DFT results

compound & system & functional & remark & result \\
\hline
bare Ru(0001) & reaction Ru(tmm)(CO)3 → Ru(tmm)(CO)2* + CO* (Ru(tmm)(CO)3 = tricarbonyl(trimethylenemethane)ruthenium) at a full inhibitor layer of 1-hexene (bound by BuCHCH2 → C6H11* + ½ H2; 4.4 per nm²), less one molecule per cell,, 1.57 nm² cell & optB88-vdW//r2SCAN+rVV10 & not checked against measurements; other bonds change too; the inhibitors move aside, over an unknown barrier & reaction energy from the separated reactants to the adsorbed products -1.57 eV \\
bare W(110) & reaction Hf(OiPr)4 → C12H27HfO4* + H* (by C-H scission; Hf(OiPr)4 = tetraisopropoxohafnium) at a full inhibitor layer of butanethiol (bound by BuSH → C4H9S* + ½ H2; 6.1 per nm²), less one molecule per cell,, 1.48 nm² cell & r2SCAN+rVV10 & the reference layer relaxed to a lower form & q$_{Bader}$ of the reacting W atom at the transition state 0.26 e; q$_{Bader}$ of the reacting C atom at the transition state -0.22 e; q$_{Bader}$ of the reacting H atom at the transition state -0.19 e \\
a-HfO$_{2}$ slab with 6.7 surface OH per nm² & tris(methylcyclopentadienyl)yttrium adsorbed, 1.19 nm² surface unit cell, gas-phase pressure of 10 Pa & transition-state theory on r2SCAN+rVV10 & not checked against measurements; crowded by its periodic images; one patch of a glass that a learned potential made & common logarithm of the fraction of sites occupied by the intact molecule at equilibrium at 250 °C, disregarding reactions -0.9 \\
a-SiO$_{2}$ slab with 4.1 surface OH per nm² & reaction O-H* + Co(iPr-amd)2 → O-Co(iPr-amd)* + HiPr-amd (Co(iPr-amd)2 = bis(N,N'-diisopropylacetamidinato)cobalt), surface cell area 1.45 nm² & rev-vdW-DF2//r2SCAN+rVV10 & not checked against measurements; one patch of a glass that a learned potential made; the slab has a lower form & annealed-surface reaction energy, separated reactants to separated products -0.28 eV \\
bare TiN(100) & reaction Ru(EtCp)(NC4H4) → Ru(EtCp)* + NC4H4* (Ru(EtCp)(NC4H4) = (ethylcyclopentadienyl)(pyrrolyl)ruthenium) at a full inhibitor layer of acetylacetone (enol) (bound by Hacac → C5H7O2* + ½ H2; 3.4 per nm²), 1.78 nm² cell & optB88-vdW//r2SCAN+rVV10 & not checked against measurements; a surface atom is drawn up, over an unknown barrier; from a constrained structure, not a true saddle; its electronic state is in doubt & apparent activation energy relative to the separated reactants 5.83 eV; reaction barrier from the adsorbed state 6.56 eV; shift of the transition-state energy by the inhibitor, inhibited less uninhibited surface, each at its best site 6.43 eV \\